Simulation summary

O-assisted conversion of cod* into cyclo[CCH$_{2}$CH$_{2}$CHCHCH$_{2}$CH$_{2}$CH]* + OH* on Rh(100), cod: 1,5-cyclooctadiene by RPBE//rev-vdW-DF2 => ΔE‡ from the separately adsorbed reactants 0.92 eV
reaction Ru(CH2CHCHCH2)(PhEt)* + O* → Ru(PhEt)* + CH2CHCHCH2O* on Ru(0001) precovered with 5.0 O per nm², 1.59 nm² cell, PhEt: ethylbenzene by optB88-vdW//rev-vdW-DF2 (remark: the same calculation in rev-vdW-DF2 missed its lab check on clean surfaces' barriers; a pose with a barely broken bond is lower; an adsorbed state may be short-lived; the barrier may be far too high, as the path may not begin at the reactant's lowest pose; only an estimate, as no saddle converged) => ΔE‡ from the separately adsorbed reactants 1.86 eV
Al(C$_{2}$H$_{5}$)$_{3}$* + NiCl$_{2}$* -> Al(C$_{2}$H$_{5}$)$_{3}$Cl* + NiCl* on Al-terminated NiAl (100) by r2SCAN+rVV10//rev-vdW-DF2 (remark: the same calculation in rev-vdW-DF2 missed its lab check; close to its periodic image, so may depend on the cell's size; the barrier may be far too high, as the path may not begin at the reactant's lowest pose; only an estimate, as no saddle converged) => ΔE‡ from the separately adsorbed reactants 0.46 eV
reaction Zr(MeCp)* + H* → Zr* + MeCpH* on Al-terminated D023-ZrAl3(110), MeCpH: 1-methylcyclopentadiene by rev-vdW-DF2 (remark: this method missed its lab check; the path's real top is probably higher; a lower minimum lies just before the saddle; only an estimate, as no saddle converged) => ΔE‡ from the separately adsorbed reactants 2.94 eV